First-principles data

According to r2SCAN+rVV10, a wurtzite GaN (0001) slab model (space group P63mc, 6 cation layers, no substrate) (2×2 slab, F⁻ on the positive side and H⁺ on the negative side, each at a coverage of 4 per 35 Å²) (remark: not checked against measurements; the relaxation didn't fully converge) has a mean cation q_Bader (cation layer 1 from the +P face) of 1.84 e, a mean cation q_Bader (cation layer 2 from the +P face) of 1.62 e, a mean cation q_Bader (cation layer 3 from the +P face) of 1.62 e, a mean cation q_Bader (cation layer 4 from the +P face) of 1.62 e, a mean cation q_Bader (cation layer 5 from the +P face) of 1.61 e and a mean cation q_Bader (cation layer 6 from the +P face) of 1.62 e.